Calculated properties

1. an extra Fe atom in amorphous HfO2, Fermi level at mid-gap: DD-PBE0 on r2SCAN geometries (remark: not checked against measurements; a learned potential made the glass) energetically favoured charge state 2 e